First-principles data

When AuGaSeTe in R3m is calculated with PBEsol, the a is 4.295 Å, the cell length c is 20.39 Å, the mass density is 7.238 g/cm3, the mean nearest-neighbor separation is 2.499 Å and the shortest bond length from Te to its first coordination sphere is 2.725 Å.